When In replacing Al at the (211) twin in θ CuAl2 (replacing the most tightly squeezed aluminum atom, one solute atom for every 0.74 nm²) is calculated with DFT (r2SCAN) (remark: not checked against measurements), the segregation energy relative to a substitutional site in bulk CuAl2 (negative = favorable segregation) is 0.09 eV.